Computed values

| Formula | Space group | System | Functional | Result |
|---|---|---|---|---|
| orthorhombic SnCSi | No. 44 | +2.4% biaxial strain in the (001) plane | r2SCAN meta-GGA | density of states within about 0.2 eV of the Fermi energy 0.143 states/eV per atom; energy difference ΔE with respect to the unstrained lattice 10.76 meV per atom; direction-averaged in-plane stress σ$_{ip}$ (positive for tension) 4.097 GPa |
| WPt3Zn2 | P4/mmm | - | DFT-LDA | density of states within about 0.2 eV of the Fermi energy 0.413 states/eV per atom |
| η-Ti$_3$N$_2$ | - | at 20 GPa | HSE06 hybrid DFT | density of states within about 0.2 eV of the Fermi energy 0.238 states/eV per atom |
| MnNi7 | Fm-3m | -1.5% biaxial strain in the (001) plane | TM | density of states within about 0.2 eV of the Fermi energy 1.033 states/eV per atom; spin polarization P close to the Fermi level -62.44 %; maximum local spin moment 3.296 μB |